| compound | system | theory | remark | result |
|---|---|---|---|---|
| O-precovered Ru(0001) (0.25 ML, hcp sites, 2×2) | surface Ru atom (bonded to 9 Ru, and to 2 C of the adsorbate; 1.0 Å below the adsorbate-free surface's top heavy atom) beside intact adsorbed hexafluorobutadiene, at a coverage of 0.99/nm² | r2SCAN ΔSCF on r2SCAN+rVV10 geometries | its lab check passed, but had no case like this; at best metastable, as a reacted form is lower; a bond of the surface opens | core-level Ru 3d5/2 binding energy (from the Fermi level, calibrated to one measured line) 279.82 eV; core-level Ru 3d5/2 binding-energy shift (relative to the substrate's own line) -0.18 eV; initial-state part of the Ru 3d5/2 shift (relative to the substrate's own line) -0.31 eV; final-state (screening) part of the Ru 3d5/2 shift (relative to the substrate's own line) 0.13 eV |
| bare RuAl (110) substrate | surface Ru atom (bonded to H, 6 Al and 4 Ru, and to C of the adsorbate; 0.1 Å above the adsorbate-free surface's top heavy atom; one of 2 alike) beside reacted GaEt3 (split into C2H5Ga (on Al and Ru) and 2 × C2H5 (on Ru)), at a coverage of 1.00/nm² | PBEsol ΔSCF on r2SCAN+rVV10 geometries | its lab check passed, but had no case like this; its calibration, in a metal, may not carry over; other products may be lower | core-level Ru 3d5/2 binding energy (from the Fermi level, calibrated to one measured line) 278.75 eV |